1. alpha-quartz silica (space group P3221, no. 154), Be_Si center, charge-state-specific ground-state geometry: HSE06 (remark: the spin is unsure; depends on the cell's size; not checked against measurements) change in formation energy at a hydrostatic volume change of -1.5% (charge 0) 26 meV, change in formation energy at a hydrostatic volume change of +1.5% (charge 0) -24 meV, change in formation energy at -2% biaxial strain in the (001) plane (charge 0) 160 meV, change in formation energy at +2% biaxial strain in the (001) plane (charge 0) -152 meV, change in formation energy at -1% strain under uniaxial stress along [100] in the most favourable orientation (charge 0) -8 meV, change in formation energy at +1% strain under uniaxial stress along [100] in the most favourable orientation (charge 0) -70 meV
2. InGaZnO4 in a low-density amorphous state at 5.24 g/cm³, In atom (neighbours O at 2.05, 2.09, 2.10 and 2.16 Å; H at 1.97 Å; nearest metal Ga at 2.94 Å; 1.97 Å from the defect) at an O vacancy holding one H (charge 0; as H on metal; the missing O was bonded to 1 Ga and 2 Zn; nearest metals Ga at 1.7 Å, Zn at 1.8 Å, Zn at 1.8 Å, In at 3.1 Å and Zn at 3.5 Å): r2SCAN (remark: not checked against measurements; a learned potential made the glass; it may ionize in a larger cell; this method's Ga and In couplings were 30 to 70% too small in two measured radicals; the isotropic part lacks core polarization; this form is never the stable one in HSE06) isotropic ¹¹⁵In hyperfine coupling 445 MHz, principal ¹¹⁵In hyperfine value (smallest in size) 422 MHz, principal ¹¹⁵In hyperfine value (middle in size) 425 MHz, principal ¹¹⁵In hyperfine value (largest in size) 489 MHz
3. isolated slab with 6 metal-atom layers built from bulk P42/nmc HfO2 in the (101) orientation, Miller indices refer to a 3.6 × 3.6 × 5.2 Å cell, 1×2 supercell, clean surfaces: r2SCAN+rVV10 (remark: not checked against measurements; it may have no barrier to the lower form; only metastable) surface stress along the cell's 7.13 Å edge (positive if tensile) 3.27 N/m, surface stress perpendicular to the cell's 7.13 Å edge (positive if tensile) 4.76 N/m, magnitude of the shear surface stress along the cell's 7.13 Å edge 0.01 N/m
4. a single Mo adatom on Ru(0001) under 3% of biaxial compression: r2SCAN+rVV10 distance to the nearest Ru atom (at its lowest site) 2.33 Å, height above the clean surface's outermost atom (at its lowest site) 1.80 Å, Bader charge (at its lowest site) 0.53 e, magnitude of its Hirshfeld spin moment (at its lowest site) 0.00 μB, energy in the hcp hollow less that in the fcc hollow -0.456 eV